bare copper(100), HfCl4 adsorbed on a full inhibitor layer of butanethiol (bound by BuSH → C4H9S* + ½ H2; 5.9 per nm²), less one molecule per cell,, 1.01 nm² cell by r2SCAN+rVV10 (remark: the adsorbed precursor has a lower state, perhaps behind a barrier; the reference layer relaxed to a lower form) → closest approach of the molecule's Cl to any inhibitor H atom 2.93 Å, z(Hf, precursor) − z(top heavy atom, undisturbed layer) 2.0 Å, q_Bader of the adsorbed molecule -0.07 e